When GeH4 adsorbed on methylated amorphous SiO2 (a model of SiOCH), with 2.8 Si-CH3 and 1.4 OH per nm² (1.45 nm² cell) is calculated with rev-vdW-DF2//r²SCAN+rVV10 (remark: not checked against measurements; one patch of a glass that a learned potential made; the slab may have a lower form), the adsorption energy of the intact molecule, negative when bound is -0.29 eV.
We ran optB88-vdW//r²SCAN+rVV10 on tetraisopropoxohafnium adsorbed on W(110) (clean surface) (A = 1.48 nm² per cell) (remark: not checked against measurements) and found that its adsorption energy of the intact molecule, negative when bound is -3.57 eV.